DFT results

According to BEEF-vdW on rev-vdW-DF2 geometries, an ordered monolayer of the amine C10H6F17N (R-NH2 → RNH2*, R = 1H,1H,2H,2H-perfluorodecyl) on clean molybdenum (110) surface (molecular coverage 2.86 nm⁻², 1 per periodic cell) (remark: this kind of calculation missed its lab check; such changes were mostly too negative) has a ΔΦ of -1.09 eV.

According to r²SCAN+rVV10 on rev-vdW-DF2 geometries, an ordered monolayer of the silanetriol C4H12O3Si (O-H* + R-Si(OH)3 → O-Si(OH)2R* + H2O, R = butyl) on OH-covered (0001) face of α-Al2O3 bearing 15.3 bridging OH groups per square nanometre (molecular coverage 3.41 nm⁻², 2 per periodic cell) (remark: this kind of calculation missed its lab check; such changes were mostly too negative; the silanes aren't cross-linked) has a coating-induced work function change Δφ from the vacuum level shift under flat-band conditions of 1.67 eV.

At the BEEF-vdW on rev-vdW-DF2 geometries level, an ordered monolayer of the phosphonic acid C18H39O3P (R-PO(OH)2 → RPO3H* + ½ H2, R = octadecyl) on clean copper (100) surface (molecular coverage 3.94 nm⁻², 1 per periodic cell) (remark: this kind of calculation missed its lab check; such changes were mostly too negative) shows a ΔΦ of -1.28 eV.

At the BEEF-vdW on rev-vdW-DF2 geometries level, an ordered monolayer of the thiol C8H18S (R-SH → RS* + ½ H2, R = octyl) on bare Co(0001) (5.44 molecules per nm², 2 per cell) (remark: this kind of calculation missed its lab check; such changes were mostly too negative) shows a ΔΦ of -1.52 eV.

At the rev-vdW-DF2 level, an ordered monolayer of the phosphonic acid C12H24F3O3P (R-PO(OH)2 → RPO3H* + ½ H2, R = 12,12,12-trifluorododecyl) on clean tungsten (110) surface (molecular coverage 3.54 nm⁻², 1 per periodic cell) (remark: this kind of calculation missed its lab check; such changes were mostly too negative) shows a ΔΦ of -1.37 eV.

According to r²SCAN+rVV10 on rev-vdW-DF2 geometries, an ordered monolayer of the phosphonic acid C12H24F3O3P (R-PO(OH)2 → RPO3H* + ½ H2, R = 12,12,12-trifluorododecyl) on clean ruthenium (0001) surface (molecular coverage 3.97 nm⁻², 1 per periodic cell) (remark: this kind of calculation missed its lab check; such changes were mostly too negative) has a ΔΦ of -1.48 eV.

At the BEEF-vdW on rev-vdW-DF2 geometries level, an ordered monolayer of the thiol C12H23F3S (R-SH → RS* + H*, R = 12,12,12-trifluorododecyl, H* on a surface anion) on clean (-111) surface of monoclinic HfO2 (molecular coverage 2.29 nm⁻², 1 per periodic cell) (remark: this kind of calculation missed its lab check; such changes were mostly too negative) shows a coating-induced work function change Δφ from the vacuum level shift under flat-band conditions of -0.36 eV.

At the rev-vdW-DF2 level, an ordered monolayer of the aminosilane C14H16F17NSi (O-H* + R-SiMe2(NMe2) → O-SiMe2R* + HNMe2, R = 1H,1H,2H,2H-perfluorodecyl) on (0001)-oriented alpha-quartz SiO2 substrate with 9.7 geminal surface hydroxyls per nm² (molecular coverage 3.25 nm⁻², 2 per periodic cell) (remark: this kind of calculation missed its lab check; such changes were mostly too negative) shows a coating-induced work function change Δφ from the vacuum level shift under flat-band conditions of 0.46 eV.

At the rev-vdW-DF2 level, an ordered monolayer of the sulfonic acid C12H26O3S (R-SO3H → RSO3* + H*, R = dodecyl, H* on a surface anion) on bare anatase TiO2(101) (3.45 molecules per nm², 2 per cell) (remark: this kind of calculation missed its lab check; such changes were mostly too negative) shows a coating-induced work function change Δφ from the vacuum level shift under flat-band conditions of -0.56 eV.

According to optB88-vdW on rev-vdW-DF2 geometries, an ordered monolayer of the thiol C11H24S (R-SH → RS* + ½ H2, R = undecyl) on clean TiN(100) surface (molecular coverage 3.74 nm⁻², 1 per periodic cell) (remark: this kind of calculation missed its lab check; such changes were mostly too negative; noisy by about 0.05 eV) has a ΔΦ of 0.95 eV.

According to rev-vdW-DF2, an ordered monolayer of the thiol C8H18S (R-SH → RS* + H*, R = octyl, H* on a surface anion) on bare rutile SnO2(110) (molecular coverage 4.66 nm⁻², 2 per periodic cell) (remark: this kind of calculation missed its lab check; sensitive to the slab's thickness; such changes were mostly too negative; the slab's gap closes, so charge may pass between its sides) has a coating-induced work function change Δφ from the vacuum level shift under flat-band conditions of -2.65 eV.

According to rev-vdW-DF2, an ordered monolayer of the alkyne C20H38 (Si-H* + R-C≡CH → Si-CH=CHR*, R = octadecyl) on H-terminated Si(111) (one H per surface Si atom) (molecular coverage 3.13 nm⁻², 2 per periodic cell) (remark: this kind of calculation missed its lab check; such changes were mostly too negative) has a coating-induced work function change Δφ from the vacuum level shift under flat-band conditions of -0.87 eV.